{"compound": "clean (100) surface of silicon with buckled dimers in a p(2×2) arrangement", "system": "recoil ejection of Si from the surface, kick along the outward normal to the Si atom, which has 4 Si-Si bonds to the surface and lies 1.46 Å below the highest atom, 1.18 nm² cell at 0 K", "method": "r2SCAN+rVV10 on r2SCAN geometries", "remark": "the same calculation in r2SCAN missed its lab check on differences between elements' cohesive energies", "frozen-atom removal energy (to take neutral Si far away with every atom frozen) [eV]": 8.23}